crystal, symmetry, theory, remark, bulk modulus [GPa]
Ag2CuGeSe2Te2, P1, PET-MAD-S 1.6 (machine-learned potential), -, 26
Zn5In2S8, I-4m2, PET-OMat-S+D3(BJ) (machine-learned potential), -, 57
C₆H₈F₄Hg₂N₂, "P1̄, no. 2", HSE06+D3(BJ), -, 27
Ag2AlGaO4, P2/m, SevenNet-0 (machine-learned potential), -, 138
Fe-Pt compound Fe₇Pt₉, "I4/mmm, no. 139", EAM (force field), not the ground state; doubtful: it relaxed to a cell whose proportions differ from the given one's by over 8%, 228
ordered In₀.₆Ga₀.₄P₀.₈As₀.₂, "I4̄m2, no. 119", PET-OMAD-S+D3(BJ) (machine-learned potential), -, 73
Nb3ZrSi2Sn2, P-6m2, PET-OMat-S (machine-learned potential), -, 121
Hf₆N₆TeS₂, "P3̄1m, no. 162", r2SCAN, -, 167